Computed values

When Sr₂ScAu₃Sn₄ (space group P4̄m2, No. 115) is calculated with DFT-r2SCAN, the colour CIELAB (L*) is 75, the colour CIELAB (a*) is 2, the colour CIELAB (b*) is 3 and the colour CIELAB (C*) is 4.
We ran DFT-r2SCAN on Ta₄Nb₃Mo (space group P4/mmm, No. 123) and found that its colour CIELAB (L*) is 75, its colour CIELAB (a*) is 4, its colour CIELAB (b*) is -2 and its colour CIELAB (C*) is 4.
When Ca₄Pd (space group I4₁/amd, No. 141) is calculated with DFT-r2SCAN, the colour CIELAB (L*) is 86, the colour CIELAB (a*) is 1, the colour CIELAB (b*) is 11 and the colour CIELAB (C*) is 11.
We ran DFT-r2SCAN on BaCu₄S₄ (space group I4/m, No. 87) and found that its colour CIELAB (L*) is 41, its colour CIELAB (a*) is -8, its colour CIELAB (b*) is -10 and its colour CIELAB (C*) is 13.
We ran DFT-r2SCAN on Ca2Au5Ga2 (space group P4/mmm) and found that its colour CIELAB (L*) is 86, its colour CIELAB (a*) is 1, its colour CIELAB (b*) is 4 and its colour CIELAB (C*) is 4.
We ran DFT-r2SCAN on Sc₂Pt₉Au (space group P4/mmm, No. 123) and found that its colour CIELAB (L*) is 83, its colour CIELAB (a*) is -5, its colour CIELAB (b*) is 0.00 and its colour CIELAB (C*) is 5.
When La6Rh2PtN (space group R3) is calculated with DFT-r2SCAN, the colour CIELAB (L*) is 72, the colour CIELAB (a*) is 2, the colour CIELAB (b*) is 4 and the colour CIELAB (C*) is 5.
We ran DFT-r2SCAN on La₂IrGa₂ (space group C2/m, No. 12) and found that its colour CIELAB (L*) is 75, its colour CIELAB (a*) is 7, its colour CIELAB (b*) is 6 and its colour CIELAB (C*) is 9.
When AuSnIrSe3 (space group Cmcm) is calculated with DFT-r2SCAN, the colour CIELAB (L*) is 72, the colour CIELAB (a*) is 0.00, the colour CIELAB (b*) is 3 and the colour CIELAB (C*) is 3.
We ran r²SCAN+rVV10 on Ag₂BeSnTe₄ (space group I4̄2m, No. 121) and found that its colour CIELAB (L*) is 61, its colour CIELAB (a*) is 0.00, its colour CIELAB (b*) is -3 and its colour CIELAB (C*) is 3.
We ran DFT-r2SCAN on La₂Mg₃Pt₂Al (space group Cm, No. 8) and found that its colour CIELAB (L*) is 80, its colour CIELAB (a*) is -2, its colour CIELAB (b*) is 1 and its colour CIELAB (C*) is 2.
When YNi₂As₂ (space group I4/mmm, No. 139) is calculated with DFT-r2SCAN, the colour CIELAB (L*) is 76, the colour CIELAB (a*) is -2, the colour CIELAB (b*) is 8 and the colour CIELAB (C*) is 8.
We ran DFT-r2SCAN on Tc₂P₃ (space group C2/m, No. 12) and found that its colour CIELAB (L*) is 72, its colour CIELAB (a*) is 0.00, its colour CIELAB (b*) is 1 and its colour CIELAB (C*) is 1.
We ran DFT-r2SCAN on Sc₆As₃P₂Te (space group C2/m, No. 12) and found that its colour CIELAB (L*) is 69, its colour CIELAB (a*) is 0.00, its colour CIELAB (b*) is 0.00 and its colour CIELAB (C*) is 0.00.
When NbMoB (space group Cmcm) is calculated with DFT-r2SCAN, the colour CIELAB (L*) is 79, the colour CIELAB (a*) is 0.00, the colour CIELAB (b*) is 3 and the colour CIELAB (C*) is 3.
We ran DFT-r2SCAN on YMgPt₄Si₂ (space group Amm2, No. 38) and found that its colour CIELAB (L*) is 74, its colour CIELAB (a*) is 3, its colour CIELAB (b*) is 2 and its colour CIELAB (C*) is 3.